We ran DD-PBE0 on interstitial oxygen in amorphous InGaZnO4 quenched at 3 K/ps (at a site where it rests at charge 0 as a peroxide ion, with O bonded to Ga at 1.89 Å, In at 2.19 Å, and O bonded to Zn at 1.96 Å, In at 2.25 Å, Ga at 2.33 Å) (remark: a learned potential made the glass; not checked against measurements, and a related check on crystals missed; one site in one model) and found that its E_CBM - E(0/2-) is 1.59 eV and its E(0/2-) - E_VBM is 1.99 eV.